DFT results

DFT (LDA) predicts that substitutional Cd on the Si site (Cd$_{Si}$) in MnP-type platinum monosilicide (1/16 substitution) has an electronic density of states near the Fermi level (within about 0.4 eV) of 0.237 states/eV per atom.

MACE-MPA-0 (machine-learned potential) gives substitutional Al on the B site (Al$_{B}$) in V$_{5}$BGe$_{3}$ [No. 193] (1/4 substitution) an energy of substitution of 1.9 eV.

DFT (r2SCAN) predicts that the (11-20) surface of CsY$_{2}$TlSe$_{4}$ [No. 187] (4.1 Å thick film) has a calculated lowest direct band-gap energy E$_{dir}$ of 2.893 eV.

DFT (PBEsol) predicts that neutral La on the In site (La$_{In}$) in La$_{2}$Zn$_{2}$In [No. 127] (30-atom supercell, referenced to the pure elements) has an E$_{f}$ of 1.6 eV.

DFT (PBEsol) predicts that substitutional Sb on the P site (Sb$_{P}$) in Cu$_{2}$PS$_{4}$ [No. 121] (1/8 substitution) has an energy of substitution of 1.1 eV.

DFT (r2SCAN) gives the (11-20) surface of LiRaFeF$_{6}$ [No. 149] (8.0 Å thick film) a maximum spin magnetic moment on a single atom of 4.152 μ_B.

hybrid DFT (HSE06) predicts that a neutral vacant Pd site (Va$_{Pd}$) in BaSrPd$_{2}$Zn$_{2}$ [No. 164] (24-atom supercell, referenced to the pure elements) (remark: doubtful: it includes the strain energy of another functional's geometry) has an E$_{f}$ of 1.7 eV.

DFT (LDA) predicts that Al5BN3As3 [P3m1] has an electronic density of states near the Fermi level (within about 0.4 eV) of 0.114 states/eV per atom.